DFT results

Calculations on perovskite SrTiO3:Ba (3 Ba_Sr per 4 f.u.) (lowest arrangement found, (001) film clamped to the lattice of LaNiO3, space group P4mm) with r2SCAN+rVV10 (remark: not checked against measurements; for one orientation of the dopants) yield a share of O in the valence band edge of 0.99 and a share of Ti in the conduction band edge of 0.96.
With RPBE//r2SCAN+rVV10, we obtain for the etch step (*N)2(*NH)Si(OH) + HF(g) → (*N)(*NH)SiF(OH) + *NH (HF breaking the Si-N back bond (to *N)) on β-Si3N4(0001) with 6.0 × 10¹⁴ OH/cm² and 6.0 × 10¹⁴ NH/cm² (1.50 nm² supercell) (remark: r2SCAN+rVV10 missed its lab check on barriers; the surface is metastable, as it has a lower form) an activation barrier (from the adsorbed state) of 1.35 eV, a transition-state energy (relative to the separated reactants) of 1.12 eV and a reverse barrier of 0.43 eV.
With PBE0-D3(BJ)//ωB97X-D3(BJ), we obtain for the vapor-phase conversion of PtCl2(CO)2 and AlH(CH3)2 into PtHCl(CO)2 and Al(CH3)2Cl by exchange of ligands (remark: not checked against measurements) a reaction enthalpy at 298 K of -147.4 kJ/mol.
Calculations on the H3PO4-promoted aqueous-phase hydrolysis of the Si-O linkage in the Si(OH)3-OSi(OH)F2 cluster representing SiO2 (3 additional explicit water molecules, 1 M etchant, associative mechanism) with ωB97M-V/SMD//B3LYP-D4 (remark: this method missed its lab check) yield a Gibbs energy barrier at 25 °C (largest rise from the reactants or any minimum reached first) of 76.1 kJ/mol, a log10 of the Eyring rate per bond in s⁻¹ (25 °C, 1 mol/L of etchant) of -0.5 and a log10 of the second-order Eyring rate constant per bond in L mol⁻¹ s⁻¹ (25 °C, dilute limit) of -0.3.
With rev-vdW-DF2, we obtain for cyclo[C(CHCH2)CHCHCHCH] adsorbate on the Ni-terminated δ-Ni2Si(100) facet (axes b < a < c) a net Bader charge on the adsorbate of -0.35 e, a work function change on adsorption (one adsorbate per 1.05 nm²) of -0.57 eV and a highest harmonic wavenumber of the adsorbate of 3122 cm-1.
Calculations on MoOCl4* → MoCl4* + O* on the Mo/N-terminated β-Mo2N(001) surface with harmonic transition-state theory on optB88-vdW//rev-vdW-DF2 (remark: the same calculation in rev-vdW-DF2 missed its lab check on barriers; it probably has a faster way to split) yield a log10 of the forward rate constant in s⁻¹ (200 °C) of -1.6, a log10 of the forward rate constant in s⁻¹ (300 °C) of 1.0, a log10 of the forward rate constant in s⁻¹ (400 °C) of 2.8, a log10 of the backward rate constant in s⁻¹ (300 °C, per site at unit coverages) of -2.5 and a log10 of the reaction probability per collision from the gas (300 °C) of 0.0.
Calculations on the gas-phase ion-pair formation e⁻ + Si(OH)(OEt)2 → Si(OEt)2⁺ + OH⁻ + e⁻ with ωB97M-V//ωB97X-D3(BJ) (remark: not checked against measurements) yield a thermochemical threshold energy at 0 K of 9.86 eV.
Calculations on a Si vacancy near the interface of pseudomorphic Si0.75Ge0.25 on Si(001) (0.7 Å deep on the Si side of interface 1, 4 Si bonds at the site) with HSE06 hybrid DFT (remark: one site in one model; a nearby site is lower; a lower state of another sort isn't counted; this method missed its lab check) yield an effective correlation energy U (charge +1) of 0.13 eV, an effective correlation energy U (charge 0) of 0.55 eV and an effective correlation energy U (charge -1) of 0.07 eV.
Calculations on the gas-phase reaction Li(OEt) → Li + OEt with a collision-limit estimate on r2SCAN-D4//PBE0-D3(BJ) (remark: not checked against measurements) yield a log10 of an upper bound on the high-pressure rate constant in s⁻¹ (200 °C) of -21.6, a log10 of an upper bound on the high-pressure rate constant in s⁻¹ (300 °C) of -14.9 and a log10 of an upper bound on the high-pressure rate constant in s⁻¹ (400 °C) of -10.2.
Calculations on an In atom (bonded to 5 O and 1 H; to 6 O without the defect; 2.15 Å from the defect) at an O vacancy holding one H (charge +1; as H on metal; the missing O was bonded to 1 In and 2 Ga; nearest metals Ga at 1.7 Å, In at 2.2 Å, Ga at 2.5 Å, Zn at 3.0 Å and Ga at 3.5 Å) in low-density amorphous InGaZnO4 (5.53 g/cm³) with r2SCAN meta-GGA (remark: not checked against measurements; a learned potential made the glass; without the cell's charged background, about 0.2 eV higher per unit of positive charge; with the core hole its sign may differ) yield an initial-state In 1s binding-energy shift (relative to its element's mean in the defect-free film) of 0.36 eV and an initial-state In 1s binding-energy shift (relative to the same atom without the defect) of 0.41 eV.
With transition-state theory on optB88-vdW//r2SCAN+rVV10, we obtain for the reaction Ru(EtCp)2 → C14H17Ru* + H* (by C-H scission; Ru(EtCp)2 = bis(ethylcyclopentadienyl)ruthenium) at a full inhibitor layer of CF3COOH (bound by CF3COOH → C2O2F3* + ½ H2; 6.3 per nm²), less one molecule per cell, on bare Ru(0001) slab (1.57 nm² supercell, gas pressure 10 Pa) (remark: not checked against measurements; the inhibitors move aside, over an unknown barrier; with estimated vibrations) a Arrhenius activation energy of the reaction from the adsorbed state (250 °C) of 1.92 eV, a log10 of the rate constant of the reaction from the adsorbed state in s⁻¹ (250 °C) of -5.7, a log10 of the reverse rate constant in s⁻¹ (250 °C) of 7.5 and a log10 of the reaction probability per collision (250 °C) of -13.4.
Calculations on a freestanding (-111)-oriented monoclinic Hf0.5Zr0.5O2 (P21/c) thin film with a thickness of 5 cation layers (alternating Hf/Zr layers, coverage of 1 NH3 per 44 Å² surface cell on each side) with PBEsol on r2SCAN+rVV10 geometries (remark: not checked against measurements) yield a surface energy (mean of both faces, relative to the crystal and free NH3 at 0 K) of 0.70 J/m², an energy relative to the bulk monoclinic (P21/c) phase and free NH3 at 0 K of 192.9 meV per cation and an energy change from the bare film (per NH3 taken up, negative if favorable) of -1.164 eV.
Calculations on diffusion of the Al self-interstitial along the coincidence interface of Al-terminated θ-CuAl2(001) with O-terminated α-quartz SiO2(0001) (lattices matched 3:5 by surface cells, in-plane rotation 15°, SiO2 lattice strained to fit by 3.5% and -0.4%) with r2SCAN meta-GGA (remark: this method missed its lab check; an idealized interface; may depend on the cell's width; the defect's lowest form includes an antisite, and might come apart) yield a migration barrier in the easiest direction minus the bulk's of 0.09 eV and a migration barrier in the easiest direction minus the bulk's, plus the segregation energy of -1.14 eV.
Calculations on the reaction CHCHCCHC* + O* → CCHCCHC* + OH* on the Rh(111) surface with optB88-vdW//rev-vdW-DF2 (remark: not checked against measurements) yield a reaction energy (each species adsorbed separately) of 0.63 eV.
Calculations on wurtzite Al0.67Sc0.33N with In on 16.7% of the cation sites (stress-free, one quasi-random Al24Sc16In8N48 cell) with GGA-PBEsol (remark: the same calculation in r2SCAN+rVV10 missed its lab check) yield an optical permittivity perpendicular to c of 5.77 and an optical permittivity along c of 6.13.
With r2SCAN on HSE06 geometries, we obtain for the N-O pair (N(C)–O(i)) in 4H-SiC (4H polytype, charge 0, spin 1/2, on the quasi-cubic site of C, about Cs symmetry, nucleus: Si with 4 C at 1.88 to 1.89 Å, 2.71 Å from the atom with the most spin, mean of 2 alike) (remark: this charge is never the stable one) a net spin on the atom (in its Voronoi cell) of 0.042 electrons.